First-principles data

r2SCAN+rVV10 run on single NO molecule on a suspended graphene membrane with a nanopore left by one missing six-membered ring and 6 oxygen atoms replacing the rim carbons, at the penetration transition state (remark: within the noise) finished: frozen-sheet imaginary wave number ν̃‡ along the reaction coordinate = 20 cm-1
r2SCAN on r2SCAN+rVV10 geometries run on clean (10-10) surface of wurtzite ZnO, C atom (in C2H3O2; bonded to 3 H and C) of reacted acetic acid (split into C2H3O2 (on Zn) and H (on O)), adsorbed at a surface density of 0.75 × 10¹⁴ per cm² (remark: other products may be lower) finished: ground-state Bader charge of C = 0.09 e, net Bader charge of the core-ionized carbon atom, core-hole charge included = -1.12 e, screening electrons gained by the adsorbate with the core hole (Bader count, which overstates charge transfer) = 0.15
r²SCAN run on zinc-blende GaAs (space group F-43m), Se on As's site next to Sn on Ga's site, charge 0, atom: Sn with 3 As at 2.68 to 2.69 Å and 1 Se at 3.17 Å, part of the defect finished: ground-state Bader charge of Sn = 0.62 e
PBEsol + non-self-consistent spin-orbit coupling on rescaled r2SCAN geometries run on OsAl (space group Pm-3m) (remark: not checked against measurements) finished: bulk ballistic G/A along [111] (T = 300 K) = 1.25 ×10¹⁵ S/m²
ωB97M-V/C-PCM//B3LYP-D4 run on Ge-Si bond oxidation in an aqueous medium with HO2⁻ as the oxidant (SiGe represented by a Ge(SiH3)F2-SiH3 cluster), microsolvated by 3 additional H2O, c(etchant) = 1 mol/L, oxidation in multiple steps (remark: this method missed its lab check) finished: G(reactant complex) − G(separated reactants) at 25 °C = 1.7 kJ mol⁻¹, relative free energy ΔG of the adduct IM1 at 25 °C (separated reactants taken as zero) = -3.2 kJ mol⁻¹, Gibbs energy of the second transition state relative to the separated reactants (Si-O forms and Ge-O breaks, 25 °C) = 5.5 kJ/mol, ΔG_INT2 vs. infinitely separated reactants, intact bond, 25 °C = -13.8 kJ mol⁻¹, free energy of the third intermediate referenced to infinitely separated reactants (bond cleaved, no new group in its place) at 25 °C = -63.7 kJ mol⁻¹, Gibbs energy of the fourth transition state relative to the separated reactants (Ge-O forms and O-O breaks, 25 °C) = -17.3 kJ/mol
transition-state theory on HSE06-D3(BJ)//r2SCAN+rVV10 run on non-crystalline SiO2 with 4.1 F atoms per square nanometre, etch step (*O)2SiF2 + CF3(g) → (*O)SiF2• + *OCF3 (CF3• breaking the Si-O back bond, from the O side; once the site has reacted with 1 HF), initial bond lengths at one Si site: Si–F 1.56 and 1.57 Å, Si–O 1.60 and 1.60 Å, cell area 1.45 nm² (remark: this method missed its lab check on barriers; one patch of a glass that a learned potential made; one site of one small amorphous model; semilocal DFT tends to lower or remove radicals' barriers; the surface is metastable, as it has a lower form) finished: log10 of the first-order rate constant in s⁻¹ for reaction of the adsorbed reactant at 25 °C = -51.2, log10 of the first-order rate constant in s⁻¹ for reaction of the adsorbed reactant at 250 °C = -24.2
ωB97M-V/SMD//B3LYP-D4 run on earliest intermediate in the solution-phase (aqueous) Si-Si bond cleavage of SiH(SiH3)2-SiH3 (silicon cluster model) by OH⁻, 2 further explicit waters, etchant at 1 mol/L, associative path; at this point: adduct finished: Wiberg index of the scissile Si–Si bond to the leaving group = 0.96, intrinsic atomic orbital (IAO) charge on the Si center = 0.41 e, IAO charge on the leaving Si = 0.33 e, Wiberg bond order of the new Si–O bond = 0.40
r2SCAN + T-matrix run on zinc-blende silicon carbide, Ni_{i} center, charge-neutral (remark: not checked against measurements) finished: lowest frequency of resonant phonon scattering, identified from phase shifts, sharp or broad = 4.9 THz
HSE06 (partly with r2SCAN force constants) + T-matrix run on ZnInGaO4 (indium gallium zinc oxide) (space group R3m), H_{i} center, ordered model, q = +1 (remark: not checked against measurements; the defect's scattering is probably a little low; a charged defect's resonance can depend on the cell's size; the real, disordered material conducts heat much less well; rough, as an atom is too loosely held to be harmonic) finished: lowest frequency of resonant phonon scattering, identified from phase shifts, sharp or broad = 2.5 THz
r²SCAN run on Ga-Zn-O in the amorphous phase (Ga:Zn at. ratio 5:1), O atom (bonded to 2 Ga and 1 Zn; to 3 Ga and 1 Zn without the defect; 3.49 Å from the defect) at an O vacancy holding two H (charge +2; as one H on metal and a hydroxyl; the missing O was bonded to 3 Ga; nearest metals Ga at 1.9 Å, Ga at 2.0 Å, Ga at 2.1 Å, Zn at 3.0 Å and Ga at 3.1 Å) (remark: such values missed their lab check; a learned potential made the glass) finished: ¹⁷O quadrupole coupling constant (C_Q) = 3.28 MHz, asymmetry η_Q of the quadrupole coupling tensor = 0.78
r²SCAN run on amorphous In-Ga-Zn oxide (In:Ga:Zn = 3:2:1), Ga atom (bonded to 4 O; 3.07 Å from the defect) at an O vacancy (charge +2; the missing O was bonded to 2 In, 1 Ga and 1 Zn; nearest metals In at 2.5 Å, Zn at 2.5 Å, In at 2.6 Å, Ga at 3.1 Å and Ga at 3.1 Å) (remark: such values missed their lab check; a learned potential made the glass) finished: ⁷¹Ga quadrupole coupling constant (C_Q) = 22.1 MHz, asymmetry η_Q of the quadrupole coupling tensor = 0.56
HISS run on O_i near the SiO2/Al0.25Ga0.75N interface, both polar faces of Al0.25Ga0.75N, 0.5 Å into the amorphous SiO2 from interface 2, the N face, (000-1), of Al0.25Ga0.75N against SiO2, bonded to 1 Ga + 1 Si at charge +2, bonded to 1 Ga + 1 Si at charge -2 (remark: one site in one model; a metastable level in HSE06; the defect moves or rebonds away from this site; its depth differs with its charge; the same calculation in HSE06 missed its lab check) finished: 0/-1 CTL relative to the Al0.25Ga0.75N VBM = 3.93 eV
BEEF-vdW on rev-vdW-DF2 geometries run on clean AlN(10-10), ordered monolayer of the thiol C6HF5S (R-SH → RS* + H*, R = pentafluorophenyl, H* on a surface anion), coverage 4.32 molecules nm⁻², 2 per surface cell (remark: not checked against measurements) finished: grafting energy per molecule from the vapour onto the ungrafted surface (favourable when negative) = -2.83 eV
rev-vdW-DF2 run on clean Ta(110), ordered monolayer of the amine C6H7N (R-NH2 → RNH2*, R = phenyl), coverage 3.72 molecules nm⁻², 2 per surface cell (remark: a ring has leant over, and binds through its carbons) finished: average number of bonds formed with the substrate = 6.5 per molecule, average distance from the adsorbate's C to the surface Ta atoms it is bonded to = 2.39 Å, average distance from the adsorbate's N to the surface Ta atoms it is bonded to = 2.42 Å
BEEF-vdW on rev-vdW-DF2 geometries run on bare (1-102) surface of α-Al2O3, ordered monolayer of the thiol C6H6S (R-SH → RS* + H*, R = phenyl, H* on a surface anion), coverage 4.11 molecules nm⁻², 2 per surface cell (remark: this kind of calculation missed its lab check; such changes were mostly too negative) finished: WF shift vs. uncoated substrate (flat-band vacuum-level step) = 0.43 eV
LAK on r2SCAN geometries run on amorphous Ga-Zn oxide (Ga:Zn = 1:2), O atom (bonded to 4 Zn; 2.84 Å from the defect) at an O vacancy (charge +2; the missing O was bonded to 2 Ga and 2 Zn; nearest metals Zn at 2.1 Å, Ga at 2.5 Å, Ga at 2.6 Å, Ga at 2.6 Å and Zn at 2.7 Å) (remark: such values missed their lab check; a learned potential made the glass) finished: ¹⁷O quadrupole coupling constant (C_Q) = 2.47 MHz
r²SCAN run on ordered Mg0.5Zn0.5O (space group Pmc21), In_{Zn} center, atomically ordered alloy (remark: this charge state isn't settled) finished: nearest-neighbour In–O distance, charge state 0 = 2.17 Å, In dopant offset from the lattice site at q = 0 = 0.02 Å
binary-encounter-Bethe (BEB) theory on G0W0 levels//ωB97X-D3(BJ) run on gaseous AlH(NH2), name: amidohydridoaluminium (remark: this method missed its lab check) finished: peak value of the total electron ionisation cross-section Q_ion = 6.84 Å²
r²SCAN run on InAlP2 (P-4m2) with a substitutional Mg concentration of 3.4×10²⁰/cm³ (3.12% of In lattice sites), ordered alloy, neutral dopants in a periodic supercell, undoped r2SCAN lattice parameters, without SOC (remark: not checked against measurements) finished: Fermi level position below the VBM in a rigid-band model of the undoped host with the same number of holes = 0.151 eV, Fermi-level DOS of the undoped crystal in the rigid-band approximation (RBA) at the same hole density p = 4.2e+21 per eV per cm³
harmonic transition-state theory on optB88-vdW//rev-vdW-DF2 run on *CH3CHCH2 → *CH2CHCH2 + *H over Pt(111) (remark: the same calculation in rev-vdW-DF2 missed its lab check on barriers) finished: log10 of the forward rate constant in s⁻¹ at 200 °C = 4.4, log10 of the forward rate constant in s⁻¹ at 300 °C = 5.8, log10 of the forward rate constant in s⁻¹ at 400 °C = 6.8, log10 of the backward rate constant in site⁻¹ s⁻¹ at 300 °C and unit coverages = 4.8, log10 γ at 300 °C, γ = reaction probability per gas-surface collision = -0.1
PBEsol on HSE06 geometries run on ferroelectric orthorhombic hafnium oxide, Ta_{Hf}-Zr_{Hf} complex, -1 charge state, S = 1, near-C1 symmetry (remark: the electron may be partly the host's own) finished: total hafnium spin population = 0.25 electrons, total oxygen spin population = 0.56 electrons, total tantalum spin population = 1.09 electrons, total zirconium spin population = 0.10 electrons
r2SCAN+rVV10 run on Mg-Si co-doped wurtzite GaN with 8.33% Mg and 8.33% Si on the cation sites, (0001) film, ε_xx = ε_yy = +2%, single SQS cell (Ga40Mg4Si4N48), single ferroelectric domain finished: clamped-ion piezoelectric coefficient e33 = -0.72 C/m², e33 (internal-strain contribution) = 1.80 C/m², unrelaxed-ion elastic constant C33 = 430 GPa
r2SCAN + one-dimensional multiphonon theory with HSE06 coupling run on wurtzite gallium nitride, Sn_{Ga}-H_{i} complex, total spin moment of 1 μB in the +1 charge state and 0 μB in the 0 charge state, with a metastable structure in the +1 charge state (remark: one charge is never the lowest (negative U); such values missed their lab check badly, and real capture can be far faster) finished: hole trapping cross-section at 300 K, direct multiphonon mechanism, trap charge 0 before capture = 1.5e-15 cm²
RPBE ΔSCF on r2SCAN+rVV10 geometries run on O-covered Ir(111) (0.25 ML, fcc sites, 2×2), surface Ir atom (bonded to O and 9 Ir, and to In of the adsorbate; 1.2 Å below the adsorbate-free surface's top heavy atom; one of 3 alike) beside intact adsorbed InCl3, adsorbed at a surface density of 0.98 × 10¹⁴ per cm² (remark: its lab check passed, but had no case like this; partly dissociated, with a bond stretched by over 18%) finished: Ir 4f7/2 binding energy (referenced to the Fermi level, calibrated to one measured line) = 60.64 eV, Ir 4f7/2 chemical shift referenced to the substrate's own Ir 4f7/2 line = -0.17 eV
r2SCAN on r2SCAN+rVV10 geometries run on pristine anatase TiO2(101), surface Ti atom (bonded to 5 O, and to Cl of the adsorbate; 0.8 Å below the adsorbate-free surface's top heavy atom; one of 3 alike) beside intact adsorbed ZrCl4, adsorbed at a surface density of 0.86 × 10¹⁴ per cm² finished: ground-state Bader charge of Ti = 2.28 e, max–min spread in initial-state Ti 2p3/2 chemical shifts among like atoms = 0.15 eV
PBEsol run on a single Cu adatom at a B step (with a triangular microfacet) of Os(0001) (remark: the same calculation in r2SCAN+rVV10 missed its lab check on barriers) finished: hopping activation energy on the upper side of the step, on the terrace = 0.168 eV, E_a for hopping along the step foot = 0.526 eV, downhill hopping barrier across the step, from the upper edge = 0.468 eV, ΔE_ES for the hopping mechanism, E_TS(descent) − E_TS(terrace) = 0.314 eV
r²SCAN run on Ga2O3 with an amorphous structure, Ga atom (bonded to 4 O and 1 H; to 4 O without the defect; 1.89 Å from the defect) at interstitial H (charge -1; as H on metal; nearest metals Ga at 1.7 Å, Ga at 1.9 Å, Ga at 2.8 Å, Ga at 3.2 Å and Ga at 3.3 Å) (remark: not checked against measurements; a learned potential made the glass; usually not the lowest form at this charge; without the cell's charged background, about 0.2 eV higher per unit of positive charge; with the core hole its sign may differ) finished: initial-state gallium 1s core-electron binding energy minus its mean value in the film without defects = -0.19 eV, initial-state chemical shift of the Ga 1s XPS binding energy from the same atom's defect-free value = -0.58 eV
PBEsol run on Ge diffusion along the coincidence interface of Ir(111) with O-terminated α-quartz SiO2(0001), 13:4 heterointerface supercell, azimuthal angle 13.9°, misfit strain of -0.4% and -0.4% accommodated in SiO2 (remark: the same calculation in r2SCAN missed its lab check; an idealized interface; metastable, as the host can rebuild around the defect) finished: energy of the segregated solute minus that at its most stable site in bulk Ir = -1.75 eV
r2SCAN+rVV10 run on clean Si(001)-2×1, with its top two layers of Ge, band of the rock of AsH2 bonded to Ge (one mode per cell) at the reacting site after the step AsH3(g) → AsH2* + H* (at the two atoms of one dimer (bare Ge and bare Ge)), simulation cell of 2.4 nm² (remark: the product may have lower forms) finished: harmonic frequency ω = 620 cm-1, harmonic wavenumber ν̃ of the deuterated analogue (D instead of H) = 443 cm-1
r2SCAN+rVV10 run on bare (0001) surface of hexagonal La2O3, etch step *OH + *OH → *O + H2O(g) (H2O forming from OH and a neighbouring OH; once the site has reacted with 2 HBr), in-plane cell area of 1.20 nm² finished: O-H distance at the transition state (a bond that the reaction forms) = 1.09 Å, scissile O–H bond length in the transition structure = 1.40 Å, O-La distance at the transition state (a bond that the reaction breaks, shortest of 3) = 2.63 Å, O-La distance at the transition state (a bond that the reaction breaks, longest of 3) = 4.47 Å, ν_imag(TS) (lower bound) = 232 cm-1
HSE06 on r2SCAN+rVV10 geometries run on layered hexagonal (held flat) Al0.67Sc0.33N with Ca on 4.17% of the cation sites and Hf on 4.17% of the cation sites, stress-free, one quasi-random Al28Sc16Hf2Ca2N48 cell (remark: this method missed its lab check) finished: calculated bandgap energy (counting any defect levels) = 2.48 eV
PBEsol on r2SCAN geometries run on Nb2N (diniobium nitride) (space group P-31m), vacancy-mediated Mg diffusion, substitutional on the Nb site, paired with V_Nb (remark: not checked against measurements) finished: binding energy of the solute–vacancy pair (positive values mean binding) = 0.10 eV